Calculated properties

| Crystal | Space group | Functional | Remark | Bandwidth of the spin-wave dispersion [meV] | Maximum magnon propagation speed [km/s] |
|---|---|---|---|---|---|
| V3AsN | Cmcm, no. 63 | r2SCAN meta-GGA | The state that began with all its spins parallel has lost its moments, and lies 15 meV per spin above this order in r2SCAN, which is far less than parallel spins do in the model. So its spins don't follow the model, and none of these values can be relied on | 592 | 150 |